According to HSE06 ΔSCF on r2SCAN geometries, an O atom (neighbours Zn at 1.93 Å (which has 4 O), Ga at 1.96 Å (4 O), Zn at 2.01 Å (5 O), In at 2.21 Å (6 O); 2.51 Å from the defect) at interstitial H (charge -1; as H on metal; nearest metals Ga at 1.7 Å, Zn at 1.7 Å, Zn at 2.8 Å, Ga at 3.1 Å and Zn at 3.2 Å) in glassy InGaZnO4 (remark: not checked against measurements; a learned potential made the glass; usually not the lowest form at this charge; without the cell's charged background, about 0.2 eV higher per unit of positive charge) has a ΔBE(O 1s) relative to the O mean in the defect-free film of -0.55 eV.
At the harmonic transition-state theory on RPBE//rev-vdW-DF2 level, the reaction TiCl* → Ti* + Cl* on Si-terminated C54-TiSi2(111) precovered with 8.8 Si per nm² (1.36 nm² cell) shows a log₁₀ of the forward rate constant k_f (s⁻¹) at 200 °C of 0.8, a log₁₀ of the forward rate constant k_f (s⁻¹) at 300 °C of 2.7, a log₁₀ of the forward rate constant k_f (s⁻¹) at 400 °C of 4.1 and a base-10 logarithm of the per-site reverse rate constant in s⁻¹ at 300 °C and unit coverages of 10.4.
At the ωB97M-V/SMD//B3LYP-D4 with 12 explicit outer waters plus a DLPNO-CCSD(T) correction found without them level, the reaction [Pd(H2O)4]²⁺ + C3H3N2⁻ ⇌ [Pd(C3H4N2)(OH)(H2O)2]⁺ + H2O in aqueous solution (ligand, in any protonation state: pyrazole) (remark: the same calculation in ωB97M-V/SMD missed its lab check; the method's mean absolute error on like measurements is 2.3 log units; a structure keeps a stray imaginary mode) shows a log10 of the association constant at 25 °C of 21.8.
According to RPBE ΔSCF on r2SCAN+rVV10 geometries, an As atom (bonded to 3 H, and to Ni of the surface) of intact adsorbed AsH3 on NiAl(110) (clean surface) (1.08 nm⁻² coverage) (remark: its lab check passed, but had no case like this; its calibration, in a metal, may not carry over; at best metastable, as a reacted form is lower) has an As 3d5/2 core-electron binding energy (CEBE) from E_F on a scale anchored to one measured line of 42.60 eV.
At the HSE06 on r2SCAN geometries level, an O atom (bonded to 3 In and 1 Zn; 3.31 Å from the defect) at an O vacancy (charge 0; the missing O was bonded to 3 In and 1 Zn; nearest metals In at 1.7 Å, Zn at 1.8 Å, In at 2.2 Å, In at 3.0 Å and In at 3.3 Å) in In-Zn-O in the amorphous phase (In:Zn at. ratio 2:1) (remark: such values missed their lab check; a learned potential made the glass; it may ionize in a larger cell) shows a ¹⁷O C_Q of 4.41 MHz.
According to transition-state theory on rev-vdW-DF2//r2SCAN+rVV10, the reaction SiH2(NEt2)2 → SiH(NEt2)2* + H* (SiH2(NEt2)2 = bis(diethylamino)silane) at a full inhibitor layer of butanethiol (bound by BuSH → C4H9S* + ½ H2; 5.9 per nm²), less one molecule per cell, on bare molybdenum(110) (1.54 nm² periodic slab, gas held at 10 Pa) (remark: not checked against measurements; from a constrained structure, not a true saddle; with estimated vibrations) has a base-10 logarithm of the unimolecular rate constant from the adsorbed state in s⁻¹ at 250 °C of -37.9.
According to transition-state theory on r2SCAN+rVV10, the reaction [C4H11O3P]* + Ru(dmbd)(CO)3 → [C4H11O3P]Ru(dmbd)(CO)2* + CO (Ru(dmbd)(CO)3 = tricarbonyl(2,3-dimethylbutadiene)ruthenium) at a full inhibitor layer of butylphosphonic acid (bound by BuPO3H2 → PC4H10O3* + ½ H2; 5.7 per nm²) on bare ruthenium(0001) (1.57 nm² periodic slab, gas held at 10 Pa) (remark: not checked against measurements; from a constrained structure, not a true saddle; the reference layer relaxed to a lower form; with estimated vibrations) has a lg(A/s⁻¹) for the forward reaction of the adsorbed reactant, T = 250 °C of 11.7 and a base-10 logarithm of the unimolecular rate constant from the adsorbed state in s⁻¹ at 250 °C of -56.6.
According to r2SCAN+rVV10, the reaction BCl3(g) + H* → BCl2* + HCl(g) (exchange with a surface group; the two bonds swap partners) at a surface Ge atom next to Si on H/Si(001)-(2×1) (surface cell area 2.36 nm²) has a product-state bond length of the newly formed B–Ge bond of 2.05 Å.
According to rev-vdW-DF2//r2SCAN+rVV10, the reaction SiH3CH3(g) → SiH2CH3* + H* (dissociative adsorption) at two top atoms that surface each other across a trough (bare Si and bare Si) on otherwise H-terminated Si(110) (surface cell area 1.25 nm²) (remark: not checked against measurements) has a binding energy before reaction (negative if bound) of -0.41 eV and a ΔE_rxn from the separated reactants to the product of -2.39 eV.
At the PBEsol + Landauer transport level, the Σ33 (225)[1-10] symmetric tilt grain boundary in fcc Ir (remark: the same calculation in r2SCAN missed its lab check) shows a RA of 0.578 fΩ m², a mean probability of electron backscattering at the interface of 54.1 % and a G/A (Landauer) of 0.9358 ×10¹⁵ S/m².
According to PBEsol on HSE06 geometries, Al(Zr) in m-ZrO2 (charge 0, spin 1/2, about C1 symmetry, nucleus: Zr with 7 O at 2.04 to 2.30 Å, 4.77 Å from the atom with the most spin) (remark: a lower, rearranged state exists; the isotropic part lacks core polarization) has a b(⁹¹Zr) (axial hf coupling, A∥ = a + 2b) of -0.56 MHz.
According to transition-state theory on r2SCAN-D4//PBE0-D3(BJ), the gas-phase reaction Ir(EtCp)(C2H4)2 + NH3 → Ir(NH2)(C2H4)2 + EtCpH (remark: not checked against measurements; the saddle lies below the separated products; the barrier from the reactants' complex may be much higher) has a common logarithm of the pseudo-unimolecular rate constant in s⁻¹ at 200 °C with the co-reactant at 100 Pa of -13.6, a common logarithm of the pseudo-unimolecular rate constant in s⁻¹ at 300 °C with the co-reactant at 100 Pa of -10.9 and a common logarithm of the pseudo-unimolecular rate constant in s⁻¹ at 400 °C with the co-reactant at 100 Pa of -9.1.